Computed values

BN in F-43m, O on N's site next to O on N's site, in its lowest form at each charge | DFT-r2SCAN (remark: not checked against measurements) | Ω<sub>rel</sub> at q = 0: 4.2 Å3 | lowest (most negative or least positive) strain derivative of the formation energy among defect orientations, (001) biaxial tension, q = 0: -250 meV/% | maximum dE_f/dε over defect orientations for biaxial tensile strain in the (001) plane, charge state 0: 19 meV/% | lowest slope of formation energy vs. tensile strain among defect orientations, uniaxial stress along [110], charge 0: -299 meV/% | strain derivative of the defect formation energy for uniaxial stress along [110] (tensile strain positive), charge state 0, maximum over defect orientations: 48 meV/%
monoclinic ZrO2 in P21/c, Si on Zr's site, charge -1, spin 1/2, about C1 symmetry, nucleus: Si with 3 O at 1.66 to 1.69 Å, part of the defect and with the most spin | DFT-HSE06 | Voronoi spin population of the atom: 0.612 electrons | s-orbital spin population in the atom's PAW sphere: 0.175 electrons | PAW-sphere p spin population of the atom: 0.175 electrons | d contribution to the site's PAW-sphere spin magnetisation: 0.007 electrons
[Pd(C<sub>3</sub>H<sub>4</sub>N<sub>2</sub>)(H<sub>2</sub>O)<sub>3</sub>]2+ cation in aqueous media, square planar, singlet, ligand bound by 1 ring N, protonated at ring N; ligand, in any protonation state: pyrazole | B3LYP-D4/C-PCM with no outer waters | largest harmonic wavenumber: 3773 cm^-1
aqueous cleavage of the B-O bond of B(OH)2-OPO(OH)2 (a cluster model of borophosphosilicate glass) by HF with H3O⁺, associative reaction path, 1 M etchant as a preformed complex, 3 added explicit waters | ωB97M-V/C-PCM//B3LYP-D4 (remark: this method missed its lab check; the change with temperature is unreliable) | log10 of the Eyring rate constant per bond (s⁻¹) at 80 °C and 1 M preassociated etchant: 4.9